Computed values

formula  symmetry  system  method  remark  result
Ta4WMo  -  (110) film, about 9 Å thick, with Cr for the outermost W  PBEsol  -  avg. NN distance r_NN 2.634 Å; out-of-plane distance between the outermost atoms 6.661 Å; minimum distance d_min from a substitution site to any atom in the rest of the slab 2.562 Å
trigonal Y3PdAg2 (11-20) surface  P-3m1  5.0 Å film  r2SCAN  -  avg. NN distance r_NN 2.838 Å; slab thickness between the outermost nuclei 2.596 Å; shortest interatomic distance 2.762 Å
hexagonal CrRu3 (11-20) surface  P-6m2  6.7 Å film  r2SCAN  -  avg. NN distance r_NN 2.444 Å; slab thickness between the outermost nuclei 5.243 Å; shortest interatomic distance 2.346 Å
hexagonal LuCuAl (10-10) surface  P-62m  6.0 Å film  r2SCAN  -  avg. NN distance r_NN 2.632 Å; slab thickness between the outermost nuclei 4.789 Å; shortest interatomic distance 2.505 Å
Ta10Ge7  P-31m  (10-10) surface, 13.4 Å film  r2SCAN  -  avg. NN distance r_NN 2.623 Å; slab thickness between the outermost nuclei 12.17 Å; shortest interatomic distance 2.535 Å
tetragonal Zr4Ag3 (100) surface  I4/mmm  8.4 Å film  r2SCAN  -  avg. NN distance r_NN 2.933 Å; slab thickness between the outermost nuclei 7.081 Å; shortest interatomic distance 2.858 Å
orthorhombic CaCuO2 (110) surface  Cmmm  8.1 Å film  r2SCAN  -  avg. NN distance r_NN 1.936 Å; slab thickness between the outermost nuclei 7.178 Å; shortest interatomic distance 1.748 Å
hexagonal Ta4AuC2As (11-20) surface  P-6m2  8.1 Å film  r2SCAN  -  avg. NN distance r_NN 2.270 Å; slab thickness between the outermost nuclei 7.372 Å; shortest interatomic distance 2.076 Å
orthorhombic BaScAgS2Se (110) surface  Cmcm  7.7 Å film  HSE06  -  avg. NN distance r_NN 2.615 Å; slab thickness between the outermost nuclei 7.548 Å; shortest interatomic distance 2.461 Å
cubic Zr6In2N (111) surface  Fm-3m  15.4 Å film  r2SCAN  -  avg. NN distance r_NN 2.457 Å; slab thickness between the outermost nuclei 13.30 Å; shortest interatomic distance 2.206 Å
trigonal In3Cu2Co2Sb3 (11-20) surface  P3m1  4.1 Å film  PBEsol  -  avg. NN distance r_NN 2.502 Å; slab thickness between the outermost nuclei 3.591 Å; shortest interatomic distance 2.437 Å
tetragonal MnCo5 (101) surface  P4/mmm  9.5 Å film  PBEsol  doubtful  avg. NN distance r_NN 2.364 Å; slab thickness between the outermost nuclei 8.544 Å; shortest interatomic distance 2.284 Å
ScTlGeCl6  -  (11-20)-oriented film, about 10 Å thick (on the ordered crystal's own axes), with F for the outermost Cl  PBEsol  -  avg. NN distance r_NN 2.403 Å; out-of-plane distance between the outermost atoms 8.842 Å; minimum distance d_min from a substitution site to any atom in the rest of the slab 1.878 Å
Ga2Al3PAs4  Imm2  (100) surface, 8.0 Å film  HSE06  -  avg. NN distance r_NN 2.409 Å; slab thickness between the outermost nuclei 6.606 Å; shortest interatomic distance 2.335 Å
Ti5TaRu6  Immm  (001) surface, 6.5 Å film  r2SCAN  -  avg. NN distance r_NN 2.619 Å; slab thickness between the outermost nuclei 4.422 Å; shortest interatomic distance 2.567 Å
monoclinic Ba3Mg2As4 (010) surface  C2/m  6.8 Å film  r2SCAN  -  avg. NN distance r_NN 2.757 Å; slab thickness between the outermost nuclei 4.956 Å; shortest interatomic distance 2.319 Å